Ca-Mg-Cu compound CaMg₈Cu₄ [C2/m, no. 12] by DFT-r2SCAN -> electronic DOS in a window of about ±0.4 eV centered on the Fermi energy 0.411 states/eV per atom
SnBr2 [P-3m1], sheet, 1 layer by DFT (LDA) -> EA 4.61 eV
strontium gold zinc germanide (Sr₂Au₄ZnGe₃) [P4̄m2, no. 115], neutral Au-site vacancy (VAu) (site 2 of 3), 30-atom cell, from the pure elements by r2SCAN+D3(BJ)-ATM (remark: doubtful: it includes the strain energy of another functional's geometry) -> formation energy E_f 0.91 eV
calcium zinc manganese oxide (Ca₃ZnMnO₆) [R3̄c, no. 167], substitutional Mg on the Zn site (MgZn), 1 in 4 by DFT-r2SCAN (remark: not the ground state) -> total spin magnetic moment of the cell 12 μB, largest local spin magnetic moment μ_spin 2.609 μB
copper hafnium selenide (Cu₂HfSe₃) [P2₁/m, no. 11], freestanding sheet, 2 layers by HSE06+D3(BJ) -> valence band maximum below the vacuum level 5.39 eV
indium gallium aluminum arsenide (InGa₂AlAs₄) [I4̄2m, no. 121], neutral As-site vacancy (VAs), 32-atom cell by DFT-HSE06 (remark: doubtful) -> total spin magnetic moment of the cell 0.000 μB, largest local spin magnetic moment μ_spin 0.000 μB
strontium molybdenum aluminum oxide (Sr₄MoAlO₈) [Cmmm, no. 65], neutral interstitial Al (Alᵢ), 28-atom cell by DFT-r2SCAN (remark: doubtful: differences from other cells or methods may come from unequal k-meshes, smearings or other settings) -> largest local spin magnetic moment μ_spin 1.438 μB
scandium indium nitride (ScIn₄N₅) [Cm, no. 8], substitutional Sn on the In site (SnIn) (site 4 of 4), 1 in 12 by DFT-r2SCAN -> lattice constant a 11.66 Å, unit-cell edge length b 3.528 Å, cell parameter along the c axis 8.621 Å, average bond length at the dopant site (4 nearest neighbors) 2.095 Å, volumetric strain based on volume per atom 0.399 %
V-Cu compound V₃Cu₂ [I4/mmm, no. 139], (001) face, 13.7 Å film by DFT-PBEsol -> vacuum work function 4.65 eV
SnGe₁₄C [P3m1, no. 156], neutral Ge-site vacancy (VGe) (site 11 of 14), 48-atom cell, from the pure elements by DFT-PBEsol -> formation energy E_f 2.16 eV
Sr-Zn-Ga compound Sr₃Zn₃Ga [P1̄, no. 2], substitutional Cu on the Zn site (CuZn) (next to 2 Zn), 1 in 12 by PET-MAD-S 1.6 (machine-learned potential) -> energy of substitution 0.41 eV
La₂GeBr₂ [P3̄m1, no. 164] by HSE06+D3(BJ) -> calculated widest gap in the density of states around EF 0.688 eV, calculated E_LUMO − E_HOMO 0.688 eV